First-principles data

DFT (PBEsol) gives GeSi3 in R3m a cell volume per atom of 20.8 Å³ per atom.